Calculated properties

BiScS3 (R3c)
functional: r2SCAN+rVV10
formation energy: -1.30 eV atom⁻¹